r2SCAN on r2SCAN+rVV10 geometries predicts that a surface Mo atom (bonded to H, O and 10 Mo, and to S of the adsorbate; 1.1 Å below the adsorbate-free surface's top heavy atom) beside reacted H2S (split into SH (on Mo) and H (on Mo)) on Mo(110) surface with a 1/2 ML (2×1) oxygen overlayer in threefold sites (surface concentration Γ = 0.89 nm⁻²) (remark: other products may be lower) has a ground-state Bader charge of Mo of 0.67 e and an atoms-in-molecules (AIM) charge on Mo with the core vacancy present and its charge counted of 0.19 e.